We ran DD-r2SCAN on a substitutional Be impurity at the Si site neighboring a substitutional Cl impurity at the C site in 4H-SiC (hk pair with h on the C sublattice and k on the Si sublattice, net magnetic moment 1 μB when the charge is 0 and 0 μB when it is -1) (remark: depends on the cell's size; such values missed their lab check) and found that its photoluminescence linewidth at 0 K for recombination of a valence-band hole with the defect in charge state -1 is 0.50 eV.
We ran r2SCAN on a N monovacancy neighboring a H interstitial in β-Si₃N₄ (at the N site with 3 Si neighbors (average distance 1.74 Å), spin moment 1 μB in the -1 charge state and 0 μB in the -2 charge state, with the -2 charge state in a metastable structure) (remark: one charge is never the lowest (negative U); such values missed their lab check) and found that its photoluminescence linewidth at 0 K for recombination of a valence-band hole with the defect in charge state -2 is 0.58 eV.